First-principles data

## BaPb₂P₂O₈ [R3m, rhombohedral]
LDA results
volume: 13.3 Å³ per atom

## ordered PbAl₀.₅Ga₀.₅SnH [P3m1, trigonal]
SG4 results
remark: doubtful: it includes the strain energy of another functional's geometry
formation energy: 0.18 eV per atom